With DFT-PBEsol, we obtain for yttrium scandium sulfide (YScS$_2$) [R$\bar{3}$m, rhombohedral] a shear modulus of 52 GPa and an E-modulus of 135 GPa.

With DFT (r2SCAN), we obtain for lanthanum ruthenium carbide (LaRu$_2$C$_2$) [Fddd, orthorhombic] a shear modulus of 55 GPa and an E-modulus of 153 GPa.

With r2SCAN+rVV10, we obtain for barium bismuth oxide (BaBi$_2$O$_4$) [C2/m, monoclinic] a shear modulus of 19 GPa and an E-modulus of 46 GPa.

With r2SCAN+rVV10, we obtain for radium bismuth oxide (Ra$_4$Bi$_2$O) [I4mm, tetragonal] a shear modulus of 18 GPa and an E-modulus of 46 GPa.

With DFT (r2SCAN), we obtain for ternary skutterudite Rh$_2$Ge$_3$Se$_3$ [R$\bar{3}$, rhombohedral] a shear modulus of 68 GPa and an E-modulus of 169 GPa.

With r2SCAN+rVV10, we obtain for PbYCuS3 [Pnma] a shear modulus of 33 GPa and an E-modulus of 84 GPa.

With DFT (r2SCAN), we obtain for manganese titanium selenide (MnTi$_3$Se$_6$) [R$\bar{3}$, rhombohedral] a shear modulus of 37 GPa and an E-modulus of 89 GPa.

Calculations on calcium titanium oxide (CaTi$_3$O$_7$) [Pnma, orthorhombic] with r2SCAN+rVV10 yield a shear modulus of 41 GPa and an E-modulus of 93 GPa.

With DFT (r2SCAN), we obtain for Hf4NbN4 [I4/m] a shear modulus of 152 GPa and an E-modulus of 380 GPa.

Calculations on GeTe$_2$ [I$\bar{4}$2d, tetragonal] with r2SCAN+rVV10 yield a shear modulus of 10 GPa and an E-modulus of 24 GPa.

With DFT (r2SCAN), we obtain for L12 Ni$_3$Sn [Pm$\bar{3}$m, cubic] a shear modulus of 86 GPa and an E-modulus of 223 GPa.

With DFT (r2SCAN), we obtain for In2Se2S [P61] a shear modulus of 13 GPa and an E-modulus of 33 GPa.

With DFT (r2SCAN), we obtain for orthorhombic Er1 Fe4 Ge2 [Pnnm] a shear modulus of 66 GPa and an E-modulus of 169 GPa.

Calculations on lutetium zirconium oxide (Lu$_2$ZrO$_5$) [Cmcm, orthorhombic] with DFT (r2SCAN) yield a shear modulus of 57 GPa and an E-modulus of 154 GPa.

Calculations on Ba$_3$Al$_2$Sn$_2$ intermetallic [Immm, orthorhombic] with r2SCAN+rVV10 yield a shear modulus of 22 GPa and an E-modulus of 55 GPa.

With r2SCAN+U, we obtain for cesium thallium nickel fluoride (CsTlNiF$_6$) [Imma, orthorhombic] a shear modulus of 22 GPa and an E-modulus of 56 GPa.

Calculations on K$_2$Cu$_3$Ge$_5$O$_{14}$ [P$\bar{1}$, triclinic] with r2SCAN+U+rVV10 yield a shear modulus of 35 GPa and an E-modulus of 90 GPa.

Calculations on potassium osmium oxide (K$_4$OsO$_6$) [R$\bar{3}$c, rhombohedral] with DFT (r2SCAN) yield a shear modulus of 20 GPa and an E-modulus of 50 GPa.

With r2SCAN+rVV10, we obtain for yttrium gallium telluride (Y$_7$Ga$_2$Te$_2$) [Imm2, orthorhombic] a shear modulus of 35 GPa and an E-modulus of 89 GPa.

With DFT (r2SCAN), we obtain for Ca$_2$BN [P2$_1$/c, monoclinic] a shear modulus of 19 GPa and an E-modulus of 51 GPa.

With r2SCAN+rVV10, we obtain for K$_2$P$_2$S$_6$ [Immm, orthorhombic] a shear modulus of 7 GPa and an E-modulus of 19 GPa.

With r2SCAN+rVV10, we obtain for BaTiSi3O9 [P-6c2] a shear modulus of 61 GPa and an E-modulus of 158 GPa.

Calculations on cesium zinc fluoride (Cs$_2$Zn$_3$F$_8$) [Cmmm, orthorhombic] with DFT (r2SCAN) yield a shear modulus of 38 GPa and an E-modulus of 97 GPa.

Calculations on gallium vanadium oxide (GaV$_3$O$_9$) [C2/c, monoclinic] with DFT (r2SCAN) yield a shear modulus of 30 GPa and an E-modulus of 74 GPa.